Calculated properties

According to r²SCAN, Au2Sr2Ba in P4/mbm has a principal component of the electric field gradient at the barium site of 5.57 ×10²¹ V/m², a ηQ(Ba) of 0.00, a Ba NQCC (absolute value) of 31.8 MHz, a highest NQR transition frequency for Ba of 15.9 MHz, a principal component of the electric field gradient at the strontium site of 4.16 ×10²¹ V/m² and a ηQ(Sr) of 0.14. According to r²SCAN, NiCe2B10 in Pbam has a L* value of 71, a CIE 1976 a* coordinate of 2, a CIELAB b* (+ yellow, − blue) of 2 and a chroma C* of 3. According to HSE06, PdBa2O3 in Immm has a computed bandgap energy of 1.68 eV. According to r²SCAN, In4Au6Ba in P-6 has an interband ε2 at 0.5 eV of 121, an interband ε2 at 0.75 eV of 80, an interband ε2 at 1 eV of 47, an interband ε2 at 1.25 eV of 34, an interband ε2 at 1.5 eV of 25 and an interband ε2 at 2 eV of 13.